With r2SCAN+rVV10, we obtain for the (221) surface of Mg3CdS4 [P-43m] (remark: may be polar) a surface energy of 1.0 J/m2.
With r2SCAN+rVV10, we obtain for triclinic AgPb₁₅Te₂₄ [P1] a mean atomic volume of 33 A^3/atom.
With DFT (r2SCAN), we obtain for an interstitial H atom (Hᵢ) in tetragonal TaSiAs [P4/nmm] a single-atom hydrogen binding energy in the host of -1.32 eV, an effective volume of one added hydrogen atom of 7.2 Å3 and a change in the cell's net magnetic moment due to a single hydrogen interstitial of 0.00 μ_B.
With DFT (r2SCAN), we obtain for orthorhombic AcPt₂Al [Pnma] an incompressibility of 109 GPa.
With DFT (r2SCAN), we obtain for triclinic Zn₃(BO₃)₂ [P1̄] a magnetization M of 0.0 μ_B/atom.
Calculations on NaGeAs [P63mc] with DFT (r2SCAN) yield an enthalpy of formation of -0.4 eV atom⁻¹.
With hybrid DFT (HSE06), we obtain for orthorhombic Cu₂CdSiSe₃S [Pmn2₁] a calculated band gap of 1.8 eV.
Calculations on the (10-17) surface of Sc2BiTe [R-3m] with r2SCAN+rVV10 yield a work function Φ of 3.8 eV.